Simulation summary

NiPtGa [Pnma] by r²SCAN -> permittivity at 633 nm (ε1) -4.6, permittivity at 633 nm (ε2) 22